{"formula": "a-SiO2 (4.1 OH/nm²)", "case": "band of the skeletal bend at CH bonded to two C and Ru (mixed with the bend of CH bonded to two C and Ru; skeletal bend at Ru bonded to five C and two O; one mode per cell) at the reacting site before the step O-H* + O-Ru(C5H5)* → (O)2Ru* + CpH (earlier: RuCp2 binds at O-H and loses Cp as CpH), lateral cell size 1.5 nm²", "xc": "rev-vdW-DF2", "remark": "not checked against measurements; one small patch, and a learned potential made the glass", "out-of-plane IR intensity per cell [km/mol]": 0.1}
{"formula": "bare Rh(111)", "case": "band of the in-plane vibration of H bonded to three Rh (the lower in wavenumber of 2 such; one mode per cell) at the reacting site before the step Br* + H* → HBr (earlier: HBr dissociates at a bond to H), 1.0 nm² cell", "xc": "r2SCAN+rVV10", "remark": "not checked against measurements", "out-of-plane IR intensity per cell [km/mol]": 0.0}
{"formula": "β-Si3N4(0001) with NH2 and NH coverages of 6.0 and 6.0 nm⁻²", "case": "band of the antisymmetric Si-N stretch of NH bonded to two Si (3 modes per cell) at the reacting site before the step N-H* + HfI4 → N-HfI3* + HI, lateral cell size 1.5 nm²", "xc": "PBEsol", "remark": "not checked against measurements; less sure, as it couples to atoms that were held", "out-of-plane IR intensity per cell [km/mol]": 8.6}
{"formula": "hydroxylated tetragonal SrTiO3(001), SrO-ended, with 3.3 OH that bridge two Sr and 3.3 lattice OH per nm²", "case": "band of the bend of OH bonded to two Sr (mixed with the Ti-O stretch of OH bonded to two Sr and Ti; skeletal bend at OH bonded to two Sr and Ti; 5 modes per cell), lateral cell size 1.2 nm²", "xc": "r2SCAN+rVV10", "remark": "not checked against measurements; the real surface's full reconstruction is left out", "out-of-plane IR intensity per cell [km/mol]": 0.1}
{"formula": "bare Co(0001)", "case": "band of the antisymmetric Co-O stretch of O bonded to three Co and Mo (one mode per cell) at the reacting site after the step MoOCl4 → MoOCl3* + Cl*, 0.8 nm² cell", "xc": "PBEsol", "remark": "not checked against measurements; the product may have lower forms", "out-of-plane IR intensity per cell [km/mol]": 0.0}
{"formula": "Ru(0001)-(2×2)-O (hcp hollow, 1/4 ML)", "case": "band of the symmetric Ru-O stretch of O bonded to three Ru and Ti (the higher in wavenumber of 2 such; one mode per cell) at the reacting site after the step TiCl4 → TiCl3* + Cl*, lateral cell size 1.0 nm²", "xc": "r2SCAN+rVV10", "remark": "not checked against measurements; the product may have lower forms", "out-of-plane IR intensity per cell [km/mol]": 4.8}
{"formula": "fully passivated Ge(100)-2×1 with one OH on each dimer atom along one side of the row and one H on each along the other", "case": "band of the torsion of OH bonded to Ge (the higher in wavenumber of 2 such; one mode per cell) at the reacting site after the step O-H* + Hf(NEtMe)4 → O-Hf(NEtMe)3* + HNEtMe, lateral cell size 1.3 nm²", "xc": "PBEsol", "remark": "not checked against measurements; the product may have lower forms", "out-of-plane IR intensity per cell [km/mol]": 0.0}
{"formula": "bare Al(111)", "case": "band of the Al-Si stretch of Si bonded to Al and three C (mixed with the motion of the slab's own bonds; 2 modes per cell) at the reacting site before the step SiMe3* → SiMe2* + Me* (earlier: SiMe3(NMe2) dissociates at its bond to NMe2), 1.1 nm² cell", "xc": "rev-vdW-DF2", "remark": "not checked against measurements", "out-of-plane IR intensity per cell [km/mol]": 1.1}
{"formula": "hydroxylated monoclinic HfO2(-111) with terminal and bridging OH densities of 2.3 and 2.3 nm⁻² respectively", "case": "band of the antisymmetric C-H stretch of CH3 bonded to Al and Hf (one mode per cell) at the reacting site after the step O-H* + AlMe3 → O-AlMe2* + CH4, lateral cell size 1.3 nm²", "xc": "r2SCAN+rVV10", "remark": "not checked against measurements; the product may have lower forms", "out-of-plane IR intensity per cell [km/mol]": 0.1}
{"formula": "a-InGaZnO4 (6.9 OH/nm²)", "case": "band of the umbrella of CH3 bonded to Si (2 modes per cell) at the reacting site before the step O-H* + O-SiMe2(NMe2)* → (O)2SiMe2* + HNMe2 (earlier: SiMe2(NMe2)2 binds at O-H and loses NMe2 as HNMe2), lateral cell size 1.2 nm²", "xc": "PBEsol", "remark": "not checked against measurements; one small patch, and a learned potential made the glass; rough, from few k-points", "infrared band strength per cell, summed over the two in-plane axes [km/mol]": 94}
{"formula": "bare bixbyite In2O3(111)", "case": "band of the In-O stretch of O bonded to Hf and three In (mixed with the In-O stretch of O bonded to Hf and two In; symmetric Hf-Cl stretch of Cl bonded to Hf; one mode per cell) at the reacting site after the step HfCl4 → HfCl3* + Cl*, 1.8 nm² cell", "xc": "PBEsol", "remark": "not checked against measurements; the product may have lower forms; less sure, as it couples to atoms that were held", "out-of-plane IR intensity per cell [km/mol]": 14}
{"formula": "bare Si(100), with buckled dimers (p(2×2))", "case": "band of the Si-Cl stretch of Cl bonded to Si (one mode per cell) at the reacting site after the step MoO2Cl2 → MoO2Cl* + Cl*, 1.2 nm² cell", "xc": "rev-vdW-DF2", "remark": "not checked against measurements; the product may have lower forms", "out-of-plane IR intensity per cell [km/mol]": 11}
{"formula": "NH2/NH3-terminated AlN(0001) (3:1 ratio, all surface Al atoms capped)", "case": "band of the wag of NH2 bonded to Al (mixed with the rock of NH2 bonded to Al; the 2nd highest in wavenumber of 4 such; 2 modes per cell), lateral cell size 1.0 nm²", "xc": "PBEsol", "remark": "not checked against measurements; the slab has an unscreened polarization field; rough, from few k-points", "infrared band strength per cell, summed over the two in-plane axes [km/mol]": 420}
{"formula": "uncovered (111) face of iridium", "case": "band of the rock of CH3 bonded to O (2 modes per cell) at the reacting site before the step OMe* + H* → MeOH (earlier: MeOH dissociates at a bond to H), lateral cell size 1.0 nm²", "xc": "PBEsol", "remark": "not checked against measurements", "out-of-plane IR intensity per cell [km/mol]": 5.2}
{"formula": "GaN(10-10) (bare)", "case": "band of the symmetric C-H stretch of CH3 bonded to N (8 modes per cell) at the reacting site after the step Hf(NMe2)4 → Hf(NMe2)3* + NMe2*, lateral cell size 1.0 nm²", "xc": "PBEsol", "remark": "not checked against measurements; the product may have lower forms", "out-of-plane IR intensity per cell [km/mol]": 130}
{"formula": "uncovered (110) face of molybdenum", "case": "band of the antisymmetric deformation of CH3 bonded to Si (2 modes per cell) at the reacting site after the step SiMe3(NMe2) → SiMe3* + NMe2*, lateral cell size 1.1 nm²", "xc": "r2SCAN+rVV10", "remark": "not checked against measurements; the product may have lower forms", "out-of-plane IR intensity per cell [km/mol]": 0.3}